Calculated properties

Within ωB97M-V//r2SCAN+rVV10, the reaction [C4H9S]* + HfCl4 → Cl* + [C4H9S]HfCl3 at a full inhibitor layer of butanethiol (bound by BuSH + OH* → C4H9S* + H2O; 3.0 per nm²), less one molecule per cell, on hydroxylated monoclinic ZrO2 (-111) surface with a bridging OH density of 4.5 nm⁻² (supercell area of 1.33 nm²) (remark: not checked against measurements) is found to have a reaction energy including product desorption, relative to the separated reactants of 0.62 eV.
Within rev-vdW-DF2//r2SCAN+rVV10, the etch step *RuO3 + *O → RuO4(g) (the Ru is an adatom, and takes O from the terrace) on Ru(0001) with 1.0 O per nm² on its terrace (1.01 nm² cell) (remark: not checked against measurements; a higher saddle may lie on the way; a structure isn't fully relaxed; its electronic state is in doubt; the saddle may be that of another motion) is found to have a reverse reaction barrier with an intermediate as the initial state of 0.09 eV.
Within r2SCAN+rVV10, a Cl atom (bonded to 3 Mo of the surface) of reacted AlCl3 (split into AlCl2 (on O) and Cl (on Mo)) on Mo(110)-(2×1)-O (θ = 1/2, 3-fold hollow sites) (surface coverage 0.89 nm⁻²) (remark: other products may be lower) is found to have a distance from Cl to the nearest surface Mo atom of 2.47 angstrom, a max. Cl-Mo bond length (adsorbate-substrate) of 2.64 angstrom and a vertical distance above the highest heavy atom of the adsorbate-free surface of 0.8 angstrom.
An In atom (bonded to 5 O and 1 H; to 5 O without the defect; 1.99 Å from the defect) at an O vacancy holding two H (charge +2; as one H on metal and a hydroxyl; the missing O was bonded to 3 In; nearest metals In at 1.8 Å, In at 2.5 Å, In at 2.7 Å, Zn at 3.3 Å and In at 3.5 Å) in amorphous phase of In-Ga-Zn-O with 3:1:1 cation stoichiometry was studied in LAK on r2SCAN geometries (remark: such values missed their lab check, which had only other elements; a learned potential made the glass), where its C_Q (e²qQ/h) of ¹¹⁵In equals 201 MHz.